initially bare Cu(111), then modified (added Cl: 1.5 per nm²), recoil ejection of Cl from the surface, kick along the outward normal to the Cl atom, which has 3 Cl-Cu bonds to the surface and is outermost, 0.66 nm² cell at 0 K, one trajectory after a recoil of 3.672 eV; r2SCAN molecular dynamics; pull-back force on Cl at 13.45 fs 1.76 eV/Å; pull-back force on Cl at 25.25 fs 1.71 eV/Å; pull-back force on Cl at 42.32 fs 1.35 eV/Å; pull-back force on Cl at 64.02 fs 0.79 eV/Å; pull-back force on Cl at 85.92 fs 0.50 eV/Å